Compound  Space group  System  Method  Volume of the crystal at 1300 K from ab initio molecular dynamics [A^3/atom]
SbSc2Se  R-3m  temperature: 1300, phases: crystal  DFT-r2SCAN  24.24